Simulation summary

According to HSE06 hybrid DFT, RhAg2NaF6 in Fm-3m, No. 225 has a computed band gap Eg of 2.75 eV.

According to r2SCAN meta-GGA, FeCoCsO4 in I-4, No. 82 has a ΔEf of -1.52 eV/atom.

At the HSE06 hybrid DFT level, LaSr2N2Cl in P-3m1, No. 164 shows a computed band gap Eg of 2.03 eV.

According to r2SCAN meta-GGA, Ca2As in I4/mmm has a ρ of 3.14 g/cm³, a cohesive energy of the solid of 3.47 eV/atom and a DOS at EF of 0.17 per eV per atom.